With PBEsol on HSE06 geometries, we obtain for the (Sn_Ga + V_Ga) complex in GaInO4Zn [P2/m] (Ga and Zn ordered in rows, charge -1, spin 1/2, about C1 symmetry, nucleus: Sn with 5 O at 1.94 to 2.06 Å, part of the defect, 4.01 Å from the atom with the most spin) (remark: this charge is never the stable one) an atomic spin population (Voronoi partitioning) of 0.000 electrons.
With r2SCAN+rVV10, we obtain for one CO molecule in porous organosilicate glass (SiCOH) with a CH3:Si ratio of 2:3 (Si27C18O45H54 model) (TS geometry at one supercell's bottleneck, centred 2.83 Å from the nearest atom of the empty host, with a closest C–H contact of 2.77 Å) (remark: the glass is a bond-switching model; the top is approximate, as no saddle converged) a highest harmonic frequency of the guest (host atoms fixed) of 2190 cm⁻¹, a 2nd highest harmonic frequency of the guest (host atoms fixed) of 90 cm⁻¹, a 3rd highest harmonic frequency from the guest-only partial Hessian of 40 cm⁻¹, a harmonic vibrational frequency of the guest's 4th highest mode with the glass atoms frozen of 40 cm⁻¹ and a harmonic vibrational frequency of the guest's 5th highest mode with the glass atoms frozen of 40 cm⁻¹.